Q: What does r2SCAN+rVV10 give for tetraisopropoxohafnium adsorbed on a full inhibitor layer of (dimethylamino)trimethylsilane (bound by SiMe3(NMe2) → SiC5H14N* + ½ H2; 1.9 per nm²) on bare Ru(0001) surface (in-plane cell area 1.57 nm²) (remark: not checked against measurements)?
A: The adsorption energy for molecular (undissociated) adsorption, negative if favorable is -0.86 eV.

Task: estimate the transition-state theory on rev-vdW-DF2//r2SCAN+rVV10 result for bis(cyclopentadienyl)dimethylhafnium adsorbed on a full inhibitor layer of acetylacetone (enol) (bound by Hacac → C5H7O2* + ½ H2; 2.7 per nm²), less one molecule per cell, on bare Cu(111) surface (in-plane cell area 1.48 nm²) (remark: not checked against measurements; with estimated vibrations).
Answer: Arrhenius E_des for intact molecular desorption at 250 °C 0.71 eV, common logarithm of k_des in s⁻¹ for the molecularly adsorbed species leaving intact at 150 °C 9.3, common logarithm of k_des in s⁻¹ for the molecularly adsorbed species leaving intact at 250 °C 11.0 and common logarithm of k_des in s⁻¹ for the molecularly adsorbed species leaving intact at 350 °C 12.1